Computed values

## Ba₃SrCl₈ (Pm-3m, #221)
PET-OMAD-S (machine-learned potential) results
aggregate shear-wave velocity VS: 1.703 km s⁻¹
Debye temperature derived from elastic moduli: 182.3 K

## Mg₆BiAs₃ (Cm, #8)
LDA results
remark: doubtful
electron band mass: 0.07 m0